ordered Mg0.5Zn0.5Se (space group Aem2, No. 39) by CAM-B3LYP (remark: doubtful: it includes the strain energy of another functional's geometry) => energy relative to the I-42d ordering 0.127 meV/atom
CdSnSb2 (space group Pmm2, No. 25) by DFT (PBEsol) => energy relative to the I-42d ordering 16.07 meV/atom